Within r²SCAN, hafnium incorporated on the tantalum sublattice in Ta<sub>2</sub>AlC MAX phase in P6<sub>3</sub>/mmc (1 out of 16) is found to have an electronic DOS in a window of about ±0.4 eV centered on the Fermi energy of 0.284 states/eV per atom.

A neutral indium-on-titanium antisite defect in CuTi<sub>4</sub>InSe<sub>8</sub> in I-4m2 (calculated in a cell of 28 atoms) was studied in GGA-PBEsol, where its electronic DOS in a window of about ±0.4 eV centered on the Fermi energy equals 0.512 states/eV per atom, its spin polarisation in the vicinity of the Fermi level equals 27.84 %, its total spin moment m<sub>s</sub> of the cell equals 3.873 μB and its largest local spin magnetic moment μ<sub>spin</sub> equals 0.601 μB.

TiRh<sub>4</sub>Zn<sub>2</sub>Ge in P4/mmm was studied in SOGGA, where its electronic DOS in a window of about ±0.4 eV centered on the Fermi energy equals 0.349 states/eV per atom.

Sr<sub>2</sub>IrGe in R3m was studied in r2SCAN+rVV10+SOC, where its electronic DOS in a window of about ±0.4 eV centered on the Fermi energy equals 0.753 states/eV per atom.

A neutral carbon monovacancy (site 2 of 2) in Hf<sub>4</sub>Nb<sub>2</sub>Al<sub>3</sub>C<sub>3</sub> in C2/c (calculated in a cell of 24 atoms) was studied in HSE, where its electronic DOS in a window of about ±0.4 eV centered on the Fermi energy equals 0.378 states/eV per atom.

Within r²SCAN, lithium incorporated on the iron sublattice in B2 CoFe (1 out of 16) is found to have an electronic DOS in a window of about ±0.4 eV centered on the Fermi energy of 0.287 states/eV per atom, a spin polarisation in the vicinity of the Fermi level of -3.42 %, a total spin moment m<sub>s</sub> of the cell of 72.06 μB and a largest local spin magnetic moment μ<sub>spin</sub> of 3.061 μB.

Within GGA-PBEsol, a neutral silicon monovacancy (next to 1 C) in GeSi<sub>6</sub>C in Amm2 (calculated in a cell of 64 atoms) is found to have an electronic DOS in a window of about ±0.4 eV centered on the Fermi energy of 0.168 states/eV per atom.

Cadmium incorporated on the gallium sublattice (8-fold site) in Y<sub>2</sub>Pt<sub>4</sub>NiGa<sub>3</sub> in C222 (1 out of 9) was studied in GGA-PBEsol, where its electronic DOS in a window of about ±0.4 eV centered on the Fermi energy equals 0.527 states/eV per atom.

Within HSE, germanium incorporated on the indium sublattice in MgIn<sub>2</sub>Ga<sub>9</sub> in P4/mmm (1 out of 8) is found to have an electronic DOS in a window of about ±0.4 eV centered on the Fermi energy of 0.330 states/eV per atom.

Within r²SCAN, K<sub>2</sub>Na<sub>2</sub>CuPdS<sub>4</sub> in Cm is found to have an electronic DOS in a window of about ±0.4 eV centered on the Fermi energy of 0.210 states/eV per atom and a mixing energy relative to KNaPdS<sub>2</sub> and KNaCuS<sub>2</sub> in the Cmc21 structure of 1.953 meV atom⁻¹.

Within r2SCAN+D3(BJ)-ATM, a neutral silver monovacancy (site 2 of 2) in CaAg<sub>2</sub>TeSe<sub>4</sub> in Imma (calculated in a cell of 32 atoms) is found to have an electronic DOS in a window of about ±0.4 eV centered on the Fermi energy of 0.479 states/eV per atom.

L12 TaIr<sub>3</sub> was studied in TM, where its electronic DOS in a window of about ±0.4 eV centered on the Fermi energy equals 0.389 states/eV per atom.

Within GGA-PBEsol, a neutral Al-on-Co antisite (site 3 of 3) in Co5PtAl6 in Cmmm (36-atom cell) is found to have an electronic DOS in a window of about ±0.4 eV centered on the Fermi energy of 0.488 states/eV per atom, a spin polarisation in the vicinity of the Fermi level of 16.62 %, a total spin moment m<sub>s</sub> of the cell of 4.526 μB and a largest local spin magnetic moment μ<sub>spin</sub> of 0.459 μB.

Gallium incorporated on the aluminum sublattice in Ag<sub>4</sub>Cu<sub>3</sub>Al in P3m1 (1 out of 4) was studied in GGA-PBEsol, where its electronic DOS in a window of about ±0.4 eV centered on the Fermi energy equals 0.283 states/eV per atom.

Within r²SCAN, Ni<sub>9</sub>ZnSb<sub>2</sub> in P4/mmm is found to have an electronic DOS in a window of about ±0.4 eV centered on the Fermi energy of 0.585 states/eV per atom, a spin polarisation in the vicinity of the Fermi level of -19.27 % and a largest local spin magnetic moment μ<sub>spin</sub> of 0.528 μB.

SnGe<sub>5</sub> in P-3m1 was studied in HSE, where its electronic DOS in a window of about ±0.4 eV centered on the Fermi energy equals 0.090 states/eV per atom.

Y8As3PS3 in R-3m was studied in BLYP, where its electronic DOS in a window of about ±0.4 eV centered on the Fermi energy equals 0.390 states/eV per atom.

Within optPBE-vdW, tin incorporated on the aluminum sublattice (next to 6 Al and 6 Cu) in Cu<sub>3</sub>Al<sub>4</sub> in R-3m (with 2.78% tin) is found to have an electronic DOS in a window of about ±0.4 eV centered on the Fermi energy of 0.325 states/eV per atom.

Silicon incorporated on the arsenic sublattice in YFe<sub>4</sub>As<sub>2</sub> in P4<sub>2</sub>/mnm (1 out of 8) was studied in GGA-PBEsol, where its electronic DOS in a window of about ±0.4 eV centered on the Fermi energy equals 1.023 states/eV per atom, its spin polarisation in the vicinity of the Fermi level equals -11.13 % and its largest local spin magnetic moment μ<sub>spin</sub> equals 0.944 μB.

PdAu<sub>2</sub>Sn<sub>3</sub> in R-3c was studied in HSE, where its electronic DOS in a window of about ±0.4 eV centered on the Fermi energy equals 0.305 states/eV per atom.

Within r²SCAN, V3Ni4Si4 in Immm (remark: doubtful: a missing or small moment may come from starting with too little spin, or none) is found to have an electronic DOS in a window of about ±0.4 eV centered on the Fermi energy of 0.776 states/eV per atom.

Copper incorporated on the germanium sublattice in Ba<sub>5</sub>SnGe<sub>2</sub> in Fmmm (1 out of 8) was studied in GGA-PBEsol, where its electronic DOS in a window of about ±0.4 eV centered on the Fermi energy equals 0.626 states/eV per atom, its spin polarisation in the vicinity of the Fermi level equals 8.89 % and its largest local spin magnetic moment μ<sub>spin</sub> equals 0.024 μB.

A neutral Fe-on-Pt antisite in FePtPd2Ni4 in Pmmm (32-atom cell) was studied in GGA-PBEsol, where its electronic DOS in a window of about ±0.4 eV centered on the Fermi energy equals 1.108 states/eV per atom, its spin polarisation in the vicinity of the Fermi level equals -47.49 %, its total spin moment m<sub>s</sub> of the cell equals 28.97 μB and its largest local spin magnetic moment μ<sub>spin</sub> equals 3.094 μB.

A neutral Pd-on-Fe antisite (next to 3 Fe, 8 Ni and 1 Pd) in Fe4PdNi7 in P-1 (24-atom cell) was studied in GGA-PBEsol, where its electronic DOS in a window of about ±0.4 eV centered on the Fermi energy equals 1.015 states/eV per atom, its spin polarisation in the vicinity of the Fermi level equals -52.92 %, its total spin moment m<sub>s</sub> of the cell equals 28.52 μB and its largest local spin magnetic moment μ<sub>spin</sub> equals 2.745 μB.

Within optB88-vdW, a neutral Pd-on-Sc antisite in Sc3Rh2PdGa3 in P31m (27-atom cell) is found to have an electronic DOS in a window of about ±0.4 eV centered on the Fermi energy of 0.595 states/eV per atom.

A neutral tin monovacancy in Pd<sub>3</sub>Sn in I4/mmm (calculated in a cell of 32 atoms) was studied in GGA-PBEsol, where its electronic DOS in a window of about ±0.4 eV centered on the Fermi energy equals 0.512 states/eV per atom.

Tellurium incorporated on the selenium sublattice in Hf<sub>6</sub>CoSe<sub>2</sub> in P31m (1 out of 6) was studied in r²SCAN, where its electronic DOS in a window of about ±0.4 eV centered on the Fermi energy equals 0.549 states/eV per atom.

Within r²SCAN, Ta<sub>8</sub>In<sub>2</sub>SnPbC<sub>4</sub> in Imm2 is found to have an electronic DOS in a window of about ±0.4 eV centered on the Fermi energy of 0.431 states/eV per atom and a mixing energy relative to Ta<sub>4</sub>InSnC<sub>2</sub> and Ta<sub>4</sub>InPbC<sub>2</sub> in the P-6m2 structure of 1.955 meV atom⁻¹.

Within r2SCAN+SOC, Hg substituting for Zn (site 2 of 2) in BaPdZn2 in R3m (1 in 16) is found to have an electronic DOS in a window of about ±0.4 eV centered on the Fermi energy of 0.506 states/eV per atom.

HfPd<sub>2</sub>In in P4/mmm was studied in r2SCAN+rVV10, where its electronic DOS in a window of about ±0.4 eV centered on the Fermi energy equals 0.455 states/eV per atom.

Within MS-B86bl, indium incorporated on the zinc sublattice in Mg<sub>2</sub>IrZn<sub>2</sub> in C2/c (1 out of 12) is found to have an electronic DOS in a window of about ±0.4 eV centered on the Fermi energy of 0.346 states/eV per atom.

Manganese incorporated on the nickel sublattice in VRuNiGa in I-4m2 (1 out of 8) was studied in GGA-PBEsol, where its electronic DOS in a window of about ±0.4 eV centered on the Fermi energy equals 0.754 states/eV per atom.